According to r2SCAN+rVV10, the (001) surface of KBaCa3Co8GaGe7 in I4mm has a surface energy of 0.24 J/m².

According to r2SCAN+rVV10, the (210) surface of Li2MgCl4 in P4122 has a surface energy of 0.42 J/m².

At the r²SCAN level, the (112) surface plane of Rh2HfSn intermetallic in I4/mmm shows a surface energy of 1.40 J/m².

At the r²SCAN level, O6TeY2(112) surface in P2_12_12_1 shows a surface energy of 1.22 J/m².

According to r²SCAN, GeSSnTe(11-20) surface in R3m has a surface energy of 0.29 J/m².

According to r²SCAN, the (11-23) surface of hexagonal Ni2In in P63/mmc (no spin) has a surface energy of 1.31 J/m².

According to r²SCAN, the (116) surface plane of scandium iridium silicide ScIr2Si2 in I4/mmm has a surface energy of 1.85 J/m².

According to r²SCAN, the (101) surface plane of calcium titanium oxide CaTi3O7 in P2_1/m has a surface energy of 0.69 J/m².

According to vdW-DF-cx, the (0001) surface of Ti2Bi2N in R-3m has a surface energy of 0.21 J/m².

According to r²SCAN, the (010) surface of ZnSiO3 in Cmme has a surface energy of 0.83 J/m².

At the r²SCAN level, the (0001) surface of Hf12N13 in P31m shows a surface energy of 2.33 J/m².

According to r²SCAN, the (001) surface plane of titanium iridium tin telluride Ti2Ir2SnTe in I-42d has a surface energy of 1.93 J/m².

At the r²SCAN level, the (110) surface plane of Zr2W3Re intermetallic in P4_332 shows a surface energy of 3.18 J/m².

At the r2SCAN+rVV10 level, lead selenate(301) surface in I4_1/amd shows a surface energy of 0.41 J/m².

According to r2SCAN+rVV10, the (0001) surface plane of barium yttrium copper silicide Ba2YCu2Si2 in R-3m has a surface energy of 0.40 J/m².

At the r2SCAN+rVV10 level, the (110) surface plane of potassium lithium gadolinium hydride K2LiGdH6 in Fm-3m (remark: may be polar) shows a surface energy of 0.62 J/m².

At the r²SCAN level, the (10-12) surface plane of Ir3Be2Al intermetallic in P-3m1 shows a surface energy of 2.67 J/m².

According to r²SCAN, the (112) surface plane of lutetium protactinium nitride LuPa3N4 in P4/nmm has a surface energy of 1.94 J/m².

According to r²SCAN, BaCaMgMoO6(10-17) surface in R3 has a surface energy of 1.13 J/m².

According to r²SCAN, iron monoaluminide(210) surface in P2_1/m has a surface energy of 1.78 J/m².

At the r2SCAN+rVV10 level, the (102) surface of MgCd2ZnS4 in I-4 shows a surface energy of 0.66 J/m².

According to r²SCAN, the (100) surface plane of CaPd9Hg2 intermetallic in Fmmm has a surface energy of 1.30 J/m².

At the r²SCAN level, thiospinel CuS4Zr2(311) surface shows a surface energy of 0.82 J/m².

According to r2SCAN+rVV10, orthorhombic zinc silicon nitride(320) surface (remark: may be polar) has a surface energy of 2.61 J/m².